Crystal & Space group & Theory & Surface energy [J/m2] \\
\hline
(110)-oriented Ti4TaAl3 surface & I4/mcm, no. 140 & r²SCAN & 1.98 \\
(31-1)-oriented Ag4In3Ga(SeO4)8 surface & C2/m, no. 12 & r²SCAN & 0.39 \\